Simulation summary

[r2SCAN, with independent particles] W3N2 (R-3m, #166): optical constant k of the film at 365 nm = 2.03, film n at 365 nm = 3.17
[the RPA on the rivals' mixture (on r2SCAN's orbitals)] B8AsP (R3m, #160): RPA energy with respect to decomposition products = 31 meV/atom
[r2SCAN meta-GGA] BiVO4 (I-42m, #121): magnetization M = 0.00 Bohr magnetons per atom
[r2SCAN+rVV10] KMgBr3 (R-3, #148): ΔEf = -1.79 eV/atom
[r2SCAN meta-GGA] TaB2 (R-3m, #166): α²F-weighted log-average phonon energy from r2SCAN = 27.5 meV, defect-free London length λL with the r2SCAN functional = 41 nm, clean-limit coherence length (r2SCAN) = 204 nm, relative spread of the superconducting gap Δk across the Fermi surface in r2SCAN = 68 %, λep⟨(ħω)²⟩ with the r²SCAN functional = 1207 meV²
[HSE06 hybrid DFT] GaSbO4 (Cmmm, #65), temperature: 300: κL along c at 300 K (HSE06, phonon BTE) = 44.54 W/m-K
[r2SCAN meta-GGA] BaC6 (P63/mmc, #194): intrinsic resistivity at 300 K = 8.6 μΩ·cm; vs experimental value: resistivity = 3.85 μΩ cm (in the basal plane, 300 K, electrical conductivity, graphite intercalation compound)
[r2SCAN+rVV10] BaGeSe2 (P1, #1): ΔEf = -1.28 eV/atom
[AMSET without the carriers' screening of phonons (r2SCAN's bands fitted to HSE06's, with spin-orbit coupling)] Li6Hf2Zr5TiNi8In6Pb2 (Cm, #8), temperature: 300, bands: hse06, carriers: electrons, doping: 19: AMSET thermopower at n = 10¹⁹ cm⁻³ and T = 300 K = -387 uV/K, maximum n-type power factor at 300 K (AMSET) = 50.2 μW/(cm K²), peak n-type thermoelectric power factor S²σ at 300 K along the most favorable axis, from AMSET = 58.8 μW/(cm K²), AMSET peak σS² along the most favourable axis divided by σS² along the least favourable axis at equal n-type doping and 300 K = 1.4, peak n-type ZT at 300 K with an assumed lattice thermal conductivity = 0.92
[r2SCAN+U] NbV3O10 (Pc): ΔEf = -2.43 eV/atom
[r2SCAN meta-GGA] AgAl2Si2As5 (P21, #4): ΔEf = -0.26 eV/atom
[HSE06 hybrid DFT] FeAl3O6 (R3), temperature: 300 (remark: without scattering by spins): BTE-calculated κ_latt in the direction of easiest heat flow at 300 K (DFT-HSE06) = 18.27 W/m-K, isotopically pure mean κL at 300 K (HSE06, BTE) = 18.02 W/m-K, a-axis lattice thermal conductivity at 300 K (BTE, HSE06) = 17.83 W/m-K, phononic thermal conductivity κph parallel to the crystallographic b axis at 300 K from the BTE at the HSE06 level = 17.83 W/m-K, κL along c at 300 K (HSE06, phonon BTE) = 18.27 W/m-K
[r2SCAN meta-GGA] CaLaAg2O4 (P4/mmm, #123): mean atomic volume = 14.4 Å^3/atom
[HSE06 hybrid DFT] MgZn2Ti2Nb2O12 (R-3): ε(0) = 29.0
[r2SCAN meta-GGA] MgCu2Ge (Pnma): phonon-limited resistivity along the most conductive direction at 300 K = 26.62 μΩ·cm
[GGA-PBEsol] NaLi2Y2Zr4N8 (P3m1, #156): calculated density = 5.54 g/cc, signed distance to the hull of all other phases (positive above) = 45 meV/atom, DOS at EF = 0.14 per eV per atom